r2SCAN+rVV10 run on Ba2ZnS3 in Pnma, No. 62, 600 K finished: median mean free path of heat carriers = 16 nm, κ-weighted median phonon speed = 2.2 km/s, median τ of heat-carrying phonons = 6.2 ps